First-principles data

Crystal & Symmetry & Functional & Density [g/cm³] & Mean distance to the nearest neighbour [Å] & Lattice constant a [Å] & Lattice constant c [Å] & Mean distance from Se to its 4 nearest neighbours [Å] & Mean distance from S to its 4 nearest neighbours [Å] \\
\hline
Cu6SnWSeS7 & No. 160 & DFT-r2SCAN & 5.065 & 2.301 & 7.697 & 18.92 & 2.442 & 2.321 \\